Task: estimate the r²SCAN result for La2SeF4 in R-3m.
Answer: volume 16.8 Å³ per atom

Task: estimate the r²SCAN result for ScRh5In4 in P4/mmm.
Answer: volume 16.4 Å³ per atom

Task: estimate the r²SCAN result for Mg5Ag in P-62m.
Answer: volume 20.6 Å³ per atom

Q: What does r²SCAN give for Mg3IrGa3Ge2 in P-62m?
A: The volume is 17.5 Å³ per atom.

Q: What does r²SCAN give for Sr2Fe(CN)2 in Ibam?
A: The volume is 14.3 Å³ per atom.

Task: estimate the r2SCAN+rVV10 result for PtO2(O2) in C2/m.
Answer: volume 13.1 Å³ per atom

Task: estimate the r2SCAN+rVV10 result for PtP2S6 in R3.
Answer: volume 20.7 Å³ per atom

Q: What does r²SCAN give for Ba8Bi4Zr3O24 in I4/mmm?
A: The volume is 15.6 Å³ per atom.